First-principles data

- HfTi2SiO8 (space group P2), neutral Ti vacancy (site 2 of 2), 24-atom cell: PBEsol net spin moment of the cell 4 μB, largest spin moment on one atom 0.607 μB
- rhombohedral holmium oxyfluoride (10-11), 9.7 Å film: HSE06 electron affinity 1.6 eV
- iridium (0001) (space group No. 194), 6.6 Å film: r2SCAN density of states within about 0.2 eV of the Fermi level 1.532 states/eV per atom
- NbCo3Ni3Al (space group No. 38), tin-for-aluminum substitution (Sn_Al), 1 in 4: r2SCAN lattice constant a 4.170 Å, lattice constant b 5.016 Å, lattice constant c 9.048 Å, mean distance from the doped site to its 12 nearest neighbours 2.617 Å, change in volume per atom 1.652 %
- Nb4ZnAlC2 (space group No. 187): r2SCAN lattice constant a 3.129 Å, lattice constant c 13.77 Å
- Ti2Ge (space group P4/nmm): LAK density of states within about 0.4 eV of the Fermi level 0.828 states/eV per atom
- InGa3Se4 (space group No. 25), neutral vacant indium site (Va_In), 32-atom cell, from the pure elements: PET-OMAD-S (machine-learned potential) (remark: doubtful: it includes the strain energy of another functional's geometry) defect formation energy 1.9 eV
- Ca3ZnO (space group R-3m), F substituting for O, 1 in 7: LDA density of states within about 0.4 eV of the Fermi level 0.651 states/eV per atom
- KLi2F3 (100) (space group No. 139), 3.8 Å film: N12-SX (remark: doubtful: it includes the strain energy of another functional's geometry) surface energy 0.4 J/m2
- Hf2TeSH2Br2 (space group Pm): DD-RSH-CAM theoretical band gap 2.4 eV
- HfTi2RuO8 (space group No. 47), zirconium-for-titanium substitution (Zr_Ti) (site 2 of 2), 1 in 6: r2SCAN (remark: not the ground state) lattice constant a 3.094 Å, lattice constant b 6.597 Å, lattice constant c 6.619 Å, mean distance from the doped site to its 6 nearest neighbours 2.085 Å, change in volume per atom 1.774 %
- KIrS2 (space group No. 160), arsenic-for-sulfur substitution (As_S) (site 1 of 2), 1 in 14: r2SCAN lattice constant a 3.710 Å, lattice constant c 20.54 Å, mean distance from the doped site to its 3 nearest neighbours 2.425 Å, change in volume per atom 1.154 %
- SrBeAsH (space group No. 156): r2SCAN lattice constant a 3.999 Å, lattice constant c 4.721 Å
- ZrTiGe (001) (space group No. 139), 7.4 Å film: r2SCAN work function 3.2 eV
- CaPdNi2 (space group R-3m), neutral Ca vacancy (6-fold site), 36-atom cell: r2SCAN+rVV10 density of states within about 0.4 eV of the Fermi level 0.724 states/eV per atom, spin polarisation near the Fermi level -52.35 %, net spin moment of the cell 10.33 μB, largest spin moment on one atom 0.667 μB
- TaVIr2Ge2 (space group No. 6), neutral iridium-on-tantalum antisite defect (Ir_Ta) (site 2 of 4), 48-atom cell, from the pure elements: r2SCAN+D3(BJ)-ATM (remark: doubtful: it includes the strain energy of another functional's geometry) defect formation energy 2.8 eV
- MgMn2P2O8F2 (space group No. 1), neutral vacant fluorine site (Va_F) (next to 1 Mg and 1 Mn), 30-atom cell, from the pure elements: r2SCAN defect formation energy 4.3 eV
- spodumene (LiAlSi2O6), (001) facet, 4.9 Å film: r2SCAN theoretical band gap 3.5 eV
- Sr2InNbO6 (space group P21/c), Ge substituting for Nb, 1 in 4: SOGGA theoretical widest gap near the Fermi level 3.318 eV, theoretical gap between filled and empty levels 0.000 eV
- Mn3Ru2CoAs3 (010) (space group No. 38), 5.5 Å film: r2SCAN density of states within about 0.2 eV of the Fermi level 0.445 states/eV per atom, spin polarisation near the Fermi level 51.10 %, largest spin moment on one atom 4.054 μB
- Ba2IrO4 (space group No. 139), fluorine-for-oxygen substitution (F_O) (next to 1 Ir), 1 in 20: HSE06 density of states within about 0.4 eV of the Fermi level 0.322 states/eV per atom
- strontium nitride hydride (space group No. 227): PBEsol energy of formation -0.7 eV/atom
- KBaHgSb (space group F-43m), (110) surface, 5.8 Å film: N12-SX electron affinity 1.7 eV
- Na2HSI (space group No. 11), neutral vacant iodine site (Va_I), 40-atom cell: PBEsol (remark: doubtful: the moment doesn't fit the electron count, so bands are partly filled on this k-mesh) net spin moment of the cell 0.889 μB, largest spin moment on one atom 0.014 μB